Calculated properties

We ran r²SCAN on ZrPdGa (P6̄2m) and found that its width of the hyperbolic range of photon energy is 0.30 eV, its chroma C* is 6, its lightness L* is 80, its redness a* is -2, its yellowness b* is 6 and its least plasma energy over polarisations is 0.93 eV.
When NaCu₃Se₂ (C2/m) is calculated with r2SCAN+rVV10, the formation energy is -0.42 eV/atom.
We ran r2SCAN, from the optical spectrum on Li₃ZnGa₂ (I4₁/amd) and found that its plasma energy of the free electrons is 5.70 eV.
When RuIrBeO (P3m1) is calculated with r²SCAN, the density is 12.61 g/cm³, the energy above competing phases is 103 meV/atom, the cohesive energy is 6.43 eV/atom and the states at Fermi level is 0.45 per eV per atom.
When Ga₂GeS₄ (P2) is calculated with r2SCAN+rVV10, the density-of-states mass of the electrons is 0.72 mₑ, the electron mass in the lightest direction is 0.31 mₑ, the electron mass in the heaviest direction is 0.84 mₑ, the electrons' distance to the next band at their edge is 0.73 eV, the density-of-states mass of the holes is 1.05 mₑ and the hole mass in the lightest direction is 0.31 mₑ.
When LiBaLuO₃ (Cmcm) is calculated with r2SCAN+rVV10, the net magnetic moment is 0.00 μB/atom.
We ran r2SCAN, of the electrons alone on InOCl (Pmmn) and found that its birefringence is 0.130 and its refractive index is 1.857.
When V₃Re₃OsSi (R3̄m) is calculated with GGA-PBEsol, the net magnetic moment is 0.00 μB/atom.
We ran r²SCAN on KLa₂CuTeS₃ (Cmcm) and found that its volume is 27.9 Å³/atom.
We ran r2SCAN+rVV10 on Ba₂Pd₂I (P6₃/mmc) and found that its spin polarisation of the current, negative for the minority spin is 0.0 %, its root-mean-square Fermi velocity is 5.09 10⁵ m/s, its lowest plasma frequency of any direction is 1.23 eV, its resistivity times mean free path is 35.9 10⁻¹⁶ Ω m², its resistivity times mean free path, along the best axis is 25.7 10⁻¹⁶ Ω m² and its resistivity times mean free path, along the worst axis is 174.3 10⁻¹⁶ Ω m².
We ran PBEsol, Reuss's bound at 300 K on InGe₃Si₆ (I4̄m2) and found that its Reuss bulk modulus at 300 K by PBEsol is 75 GPa.
When LaBrCl (P4/nmm) is calculated with r2SCAN+rVV10, the formation energy is -2.29 eV/atom.
When fcc YH₂ is calculated with r²SCAN, the density is 4.29 g/cm³, the energy above competing phases is -28 meV/atom, the cohesive energy is 3.73 eV/atom and the states at Fermi level is 0.22 per eV per atom. In experiments on it, the density is 4.237 g/cm³.
We ran GGA-PBEsol on Ti₃NbAu₂C₂ (P3m1) and found that its coherence length without defects is 99 nm, its product of λ and the phonons' mean square energy is 640 meV², its spread of the superconducting gap over the Fermi surface is 46 %, its London penetration depth without defects is 83 nm and its logarithmic mean energy of the phonons that couple is 18.6 meV.
We ran r²SCAN on PdZr₃S₆ (P31m) and found that its electronic permittivity is 10.65, its lowest optical vibration is 88 cm⁻¹, its highest vibration at Γ, with the longitudinal shift is 395 cm⁻¹, its largest principal refractive index is 3.43 and its mean Born charge of Pd is -1.45 e.
When TiRuRhIn (R3̄m) (temperature: 300) is calculated with scattering in proportion to the density of states in r2SCAN with spin-orbit coupling, the Seebeck coefficient without doping at 300 K, with scattering in proportion to the density of states is 29 μV/K.